| Formula | Symmetry | System | Functional | Result |
|---|---|---|---|---|
| rhombohedral MnFe3Si4 | No. 146 | - | v2-sregTM | D(E) averaged from about 0.4 eV below to about 0.4 eV above EF 0.654 states/eV per atom; degree of spin polarisation around EF -25.79 %; maximum site-projected spin moment 0.785 μ_B |
| trigonal RuNiSi | No. 156 | Pt_{Ru} (next to 5 Ni, 3 Ru and 6 Si), dopant: Pt, 16.7% | r2SCAN+rVV10 | D(E) averaged from about 0.4 eV below to about 0.4 eV above EF 0.553 states/eV per atom |